First-principles data

| compound | system | method | remark | mean optical permittivity |
|---|---|---|---|---|
| Y/Mo co-substituted Pca2₁ ZrO$_{2}$ (Y on 6.25% of cation sites, Mo on 3.12% of cation sites) | stress-free, one quasi-random Zr29Y2MoO64 cell | r2SCAN+rVV10 | not checked against measurements | 5.11 |